Computed values

- tetragonal Cd3GaPt4 (I4/mmm): PBEsol min. optical phonon freq. at Γ (imag. as negative) 63.71 cm-1
- rhombohedral ClF2Na (R-3m): r2SCAN min. optical phonon freq. at Γ (imag. as negative) 146.4 cm-1, relative permittivity εr (electronic contribution, averaged over directions) 2.235, zero-frequency electronic refractive index (directional average) 1.495, refractive index difference ne − no 0.345
- TiF (R-3m), +2% biaxial strain in the (0001) plane: rVV10 min. optical phonon freq. at Γ (imag. as negative) 146.9 cm-1
- ScGeSb (P4/nmm): HSE06 min. optical phonon freq. at Γ (imag. as negative) 83.24 cm-1
- rhombohedral HSe2Ta (R3m): HSE06+D3 min. optical phonon freq. at Γ (imag. as negative) 162.7 cm-1
- tetragonal AgGa2LiTe4 (I-4), uniaxial strain ∥ [110]: +2.4%: HSE06 min. optical phonon freq. at Γ (imag. as negative) 39.89 cm-1
- Ca2LaBiO6 (C2/m): r²SCAN+D3(BJ)-ATM min. optical phonon freq. at Γ (imag. as negative) -39.72 cm-1, relative permittivity εr (electronic contribution, averaged over directions) 4.181, zero-frequency electronic refractive index (directional average) 2.045
- stannite-type Cu2MnS4Sn, under biaxial strain of +1.5% in the (110) plane, other dimensions fixed: PET-OMat-S (machine-learned potential) min. optical phonon freq. at Γ (imag. as negative) 71.43 cm-1
- orthorhombic ordered Mo0.25W0.75 (Immm), -2% (010) biaxial strain: HSE06 min. optical phonon freq. at Γ (imag. as negative) 146.1 cm-1
- In2Al2AsBi3 (P3m1): r2SCAN min. optical phonon freq. at Γ (imag. as negative) 23.45 cm-1, average lattice thermal conductivity at 300 K 5.475 W/m-K, κL (⊥ c, 300 K) 6.217 W/m-K, lattice contribution to the c-axis thermal conductivity at 300 K 3.989 W/m-K, mean phonon thermal conductivity κph at 300 K, excluding phonon-isotope scattering 5.476 W/m-K
- KRb3Ag4Se4 (I4mm), +5.4% shear strain between [001] and [110]: HSE06 min. optical phonon freq. at Γ (imag. as negative) 35.93 cm-1
- CaVZnF6 (P312), +1.2% biaxial strain in the (0001) plane: r2SCAN min. optical phonon freq. at Γ (imag. as negative) 113.1 cm-1
- monoclinic NbO4W (P2/m): rVV10 min. optical phonon freq. at Γ (imag. as negative) -280.0 cm-1
- tetragonal MgRh3Ti2 (P4/mmm): HISS min. optical phonon freq. at Γ (imag. as negative) 103.5 cm-1
- InGa5NPAs4 (Pmm2): PBEsol min. optical phonon freq. at Γ (imag. as negative) 56.71 cm-1
- Sr3SSe2 (P-3m1), at 0.5 GPa: PBEsol min. optical phonon freq. at Γ (imag. as negative) 81.81 cm-1, relative permittivity εr (electronic contribution, averaged over directions) 5.250, zero-frequency electronic refractive index (directional average) 2.291, refractive index difference ne − no -0.004